DFT results

tetragonal AlCo$_3$Ti$_2$ (P4/mmm), -0.75% biaxial strain in the (001) plane
functional: PBEsol+DMFT
largest lasting magnetic moment of any d shell in the paramagnetic regime: 0.506 Bohr magnetons
largest instantaneous d-shell moment m$_{inst}$: 1.607 Bohr magnetons
m*/m$_{band}$: 1.592

triclinic AuHSe (P$\bar{1}$)
functional: rev-vdW-DF2
bulk modulus B$_0$: 14 GPa